formula, system, functional, remark, vertical hole photoionization energy of the defect in charge state -1 [eV]
monoclinic hafnium oxide, "Cu at the Hf position (CuHf), net spin 2 μB at charge -1 and 1 μB at charge -2, in a metastable form at charge -1", r2SCAN, the host also self-traps holes; such energies were too low in their lab check, 2.40